Calculated properties

D0a NbNi₃, (010) plane strained biaxially by +1.6%
functional: r2SCAN+SOC
computed band gap: 0.00 eV

BaTiP₂ in C2/m
functional: DFT-r2SCAN
computed band gap: 0.00 eV

Pd2Au2Zn in I4/mmm
functional: HISS
computed band gap: 0.00 eV

Al2S2IBr in Cm
functional: rVV10
computed band gap: 1.70 eV

MgBePH in P3m1
functional: WC
computed band gap: 0.00 eV

Ca₂YS₃ in P-3m1, under uniaxial strain of -3% in the [0001] direction
functional: DFT-HSE06
computed band gap: 0.00 eV

LiZrRhSn in F-43m
functional: revTPSS
computed band gap: 1.30 eV

MgHf₂In₃ in P4/mmm
functional: DFT-PBEsol
computed band gap: 0.00 eV